When O3VZn (#63) is calculated with GW (G₀W₀@r2SCAN), the theoretical lowest direct bandgap is 3.08 eV, the theoretical band-gap energy (incl. SOC) is 3.06 eV, the energy separation between the spin-up and spin-down valence band maxima is 2.16 eV, the CBM splitting between the two spin channels is 0.04 eV, the quasiparticle weight at the valence band maximum is 0.70 and the spectral weight of the quasiparticle peak at the CBM is 0.71.
When AgBr6NpTl (#163) is calculated with HSE, the theoretical lowest direct bandgap is 2.01 eV.
When F8Mn3Zn (#21) is calculated with HSE, the theoretical lowest direct bandgap is 4.65 eV.
When F6H8MoN2 (#164) is calculated with r2SCAN+U+rVV10, the theoretical lowest direct bandgap is 1.88 eV.
We ran HSE on Ba6Li2O40P12Pb3 (#2) and found that its theoretical lowest direct bandgap is 5.54 eV, its theoretical band-gap energy (incl. SOC) is 5.03 eV and its theoretical spin-orbit-corrected direct band-gap energy is 5.07 eV.
We ran HSE on Ag2CeCl8Hg (#10) and found that its theoretical lowest direct bandgap is 1.98 eV, its theoretical band-gap energy (incl. SOC) is 1.82 eV and its theoretical spin-orbit-corrected direct band-gap energy is 1.83 eV.
When S4SiSn2 (#11) is calculated with HSE, the theoretical lowest direct bandgap is 2.43 eV, the theoretical band-gap energy (incl. SOC) is 1.95 eV and the theoretical spin-orbit-corrected direct band-gap energy is 2.39 eV. In the lab, S4SiSn2 (monoclinic, P21/c) shows a band gap of 2.0 eV.
We ran HSE on C12H12Cl4N2O4 (#15) and found that its theoretical lowest direct bandgap is 5.04 eV and its theoretical band-gap energy (incl. SOC) is 5.00 eV.
We ran HSE on BrH2I (#8) and found that its theoretical lowest direct bandgap is 5.16 eV, its theoretical band-gap energy (incl. SOC) is 4.50 eV and its theoretical spin-orbit-corrected direct band-gap energy is 4.97 eV.
When PaS6Tl2Y2 (#12) is calculated with HSE, the theoretical lowest direct bandgap is 2.06 eV.
We ran HSE on SrPbF6 (Fm-3m) and found that its theoretical lowest direct bandgap is 6.11 eV, its theoretical band-gap energy (incl. SOC) is 6.03 eV and its theoretical spin-orbit-corrected direct band-gap energy is 6.13 eV.
We ran HSE on AuBaO2 (#12) and found that its theoretical lowest direct bandgap is 2.99 eV, its theoretical band-gap energy (incl. SOC) is 2.76 eV and its theoretical spin-orbit-corrected direct band-gap energy is 2.99 eV.
When CaCrO12P3Ti (#161) is calculated with r2SCAN+U, the theoretical lowest direct bandgap is 2.61 eV.
When LaNbO6Ra2 (#12) is calculated with r²SCAN, the theoretical lowest direct bandgap is 3.57 eV and the theoretical band-gap energy (incl. SOC) is 3.51 eV.
We ran GW (G₀W₀@r2SCAN) on CrF2 (#14) and found that its theoretical lowest direct bandgap is 4.35 eV, its theoretical band-gap energy (incl. SOC) is 4.18 eV, its energy separation between the spin-up and spin-down valence band maxima is 5.54 eV, its CBM splitting between the two spin channels is 0.20 eV, its quasiparticle weight at the valence band maximum is 0.68 and its spectral weight of the quasiparticle peak at the CBM is 0.80.
We ran r2SCAN+U on MgMnO10Si4 (#130) and found that its theoretical lowest direct bandgap is 3.33 eV.
We ran HSE on C20H10Cl2N2O2 (P-1) and found that its theoretical lowest direct bandgap is 2.02 eV and its theoretical band-gap energy (incl. SOC) is 1.95 eV.
We ran HSE on Cd2Na3PaS6 (#12) and found that its theoretical lowest direct bandgap is 3.05 eV, its theoretical band-gap energy (incl. SOC) is 2.86 eV and its theoretical spin-orbit-corrected direct band-gap energy is 2.88 eV.
When tetragonal antiperovskite ClHLi2O is calculated with HSE, the theoretical lowest direct bandgap is 7.11 eV and the theoretical band-gap energy (incl. SOC) is 7.05 eV.
When Ca3O8Ta2 (#64) is calculated with HSE, the theoretical lowest direct bandgap is 6.14 eV, the theoretical band-gap energy (incl. SOC) is 6.13 eV and the theoretical spin-orbit-corrected direct band-gap energy is 6.13 eV.
We ran r2SCAN+rVV10 on Br8Ge4Hg (#12) and found that its theoretical lowest direct bandgap is 2.46 eV and its theoretical band-gap energy (incl. SOC) is 2.11 eV.
We ran HSE on CdCl4Tl2 (#55) and found that its theoretical lowest direct bandgap is 3.72 eV, its theoretical band-gap energy (incl. SOC) is 3.54 eV and its theoretical spin-orbit-corrected direct band-gap energy is 3.54 eV.
We ran HSE on C14H14N4O4Zn (Cc) and found that its theoretical lowest direct bandgap is 4.34 eV and its theoretical band-gap energy (incl. SOC) is 4.33 eV.
When Ac2ScMoO6 (P21/c) is calculated with HSE, the theoretical lowest direct bandgap is 3.01 eV.